Simulation summary

a-SiO2 with an OH site density of 4.1 sites/nm², HfCl4 adsorbed on a full inhibitor layer of 1,2,4-triazole (bound by triazole + OH* → C2H2N3* + H2O; 3.4 per nm²), in-plane cell area 1.45 nm² | r²SCAN+rVV10 (remark: not checked against measurements; one patch of a glass that a learned potential made; the slab has a lower form) | E_ads of the molecule (negative = bound): -1.59 eV